Simulation summary

| Compound | Space group | System | Theory | Remark | Smallest-magnitude principal value of the ¹¹⁹Sn hyperfine tensor [MHz] | ¹¹⁹Sn hyperfine A-tensor eigenvalue with the second-largest absolute value [MHz] | Largest-magnitude ¹¹⁹Sn A-tensor principal component [MHz] |
|---|---|---|---|---|---|---|---|
| cassiterite (stannic oxide) | - | Tc substitutional on Sn (Tc<sub>Sn</sub>), charge +2, spin 1/2, about D2h symmetry, nucleus: Sn with 6 O at 2.04 to 2.14 Å, 3.21 Å from the atom with the most spin, mean of 2 alike | HSE06 | the isotropic part lacks core polarization | -568 | -572 | -631 |
| wurtzite gallium(III) nitride | P6<sub>3</sub>mc, #186 | Cd–Sn defect pair (Cd<sub>Ga</sub>–Sn<sub>Ga</sub>), charge +1, spin 1/2, about Cs symmetry, nucleus: Sn with 4 N at 2.02 to 2.05 Å, part of the defect, 5.2 Å from the atom with the most spin | HSE06 | the isotropic part lacks core polarization | 27.1 | 38.1 | 38.1 |